Computed values

| formula | system | method | remark | result |
|---|---|---|---|---|
| In-Ga-Zn oxide (amorphous, 1:1:4 metal atomic ratio) | Zn atom (with a share of the trapped electrons; neighbours O at 1.95, 2.00 and 2.06 Å; nearest metal In at 2.68 Å; 2.48 Å from the defect) at interstitial H (charge -1; as a hydroxyl; nearest metals Ga at 2.4 Å, Zn at 2.5 Å, Zn at 2.6 Å, Ga at 2.8 Å and Ga at 3.0 Å) | LAK on r2SCAN geometries | such values missed their lab check; a learned potential made the glass; it may ionize in a larger cell; metals trap two of the electrons, and in HSE06 such forms are almost never as stable as charge +1 | quadrupole coupling C_Q of ⁶⁷Zn 20.0 MHz; field-gradient asymmetry η 0.52 |
| low-density a-InGaZnO4 (ρ = 5.53 g/cm³) | Zn atom (bonded to 4 O; 3.71 Å from the defect) at interstitial H (charge +1; as a hydroxyl; nearest metals Ga at 2.4 Å, Ga at 2.6 Å, Zn at 2.6 Å, Zn at 2.9 Å and Ga at 3.0 Å) | DFT-r2SCAN | such values missed their lab check; a learned potential made the glass; the sign means little, as η is near 1 | quadrupole coupling C_Q of ⁶⁷Zn -35.0 MHz; field-gradient asymmetry η 1 |
| amorphous Ga-Zn oxide (Ga:Zn = 1:5) | Zn atom (bonded to 4 O; 3.76 Å from the defect) at an O vacancy (charge 0; the missing O was bonded to 4 Zn; nearest metals Zn at 1.4 Å, Zn at 1.9 Å, Zn at 1.9 Å, Ga at 3.3 Å and Zn at 3.5 Å) | DFT-r2SCAN | such values missed their lab check; a learned potential made the glass | quadrupole coupling C_Q of ⁶⁷Zn -19.1 MHz; field-gradient asymmetry η 0.63 |
| amorphous Ga-Zn mixed oxide with a molar Ga-to-Zn ratio of 1:2 | Zn atom (bonded to 4 O at 1.92 to 2.11 Å), quenched structure 1, no defects | r2SCAN with semicore states | such values missed their lab check; a learned potential made the glass | quadrupole coupling C_Q of ⁶⁷Zn 20.4 MHz |
| amorphous In-Zn mixed oxide with a molar In-to-Zn ratio of 1:3 | Zn atom (bonded to 4 O at 1.94 to 2.07 Å), quenched structure 4, no defects | r2SCAN with semicore states | such values missed their lab check; a learned potential made the glass; the sign means little, as η is near 1 | quadrupole coupling C_Q of ⁶⁷Zn -13.0 MHz |
| amorphous In-Ga-Zn oxide (In:Ga:Zn = 1:1:2) | Zn atom (neighbours O at 1.88, 1.93 and 2.16 Å; H at 1.67 Å; nearest metal In at 3.00 Å; 1.67 Å from the defect) at interstitial H (charge -1; as H on metal; nearest metals Zn at 1.7 Å, Zn at 1.9 Å, In at 2.2 Å, Zn at 2.7 Å and Ga at 3.5 Å) | DFT-r2SCAN | such values missed their lab check; a learned potential made the glass; usually not the lowest form at this charge | quadrupole coupling C_Q of ⁶⁷Zn 30.7 MHz; field-gradient asymmetry η 0.41 |
| amorphous In-Zn mixed oxide with a molar In-to-Zn ratio of 1:5 | Zn atom (bonded to 4 O at 1.92 to 2.09 Å), quenched structure 1, no defects | LAK on r2SCAN geometries | such values missed their lab check; a learned potential made the glass | quadrupole coupling C_Q of ⁶⁷Zn 17.2 MHz |